## O vacancy near the amorphous Al2O3/β-Ga2O3(-201) interface, d = 3.4 Å from interface 1 into a-Al2O3, local coordination 3 × Al
HISS results
remark: one site in one model; a metastable level in HSE06; a lower structure may be missing; the same calculation in HSE06 missed its lab check
transition level above valence band of β-Ga2O3 (+2/+1): 5.29 eV

## O vacancy near the amorphous SiO2/β-Ga2O3(-201) interface, site with 4 Ga nearest neighbours, 3.0 Å into β-Ga2O3 from interface 2
r2SCAN results
remark: one site in one model; a metastable level in HSE06; the same calculation in HSE06 missed its lab check
transition level above valence band of β-Ga2O3 (+1/0): 1.83 eV